Computed values

Within r²SCAN ΔSCF on r²SCAN+rVV10 geometries, a surface O atom (bonded to H and 2 Zn; donating an H bond to O; 0.1 Å above the adsorbate-free surface's top heavy atom) beside intact adsorbed H2O on hydroxylated wurtzite ZnO(0001), with 5.6 bridging OH per nm² (coverage 0.92 per nm²) (remark: the slab has an unscreened polarization field; a bond of the surface opens) is found to have a relaxation contribution to the O 1s chemical shift with respect to the substrate peak of 0.91 eV.